Simulation summary

Co-V compound CoV (Pm-3m, #221), +1% uniaxial deformation along [110] | CHGNet 0.3.0 (machine-learned potential) | strain energy: -1.010 meV/atom | uniaxial stress (tension positive): -1.410 GPa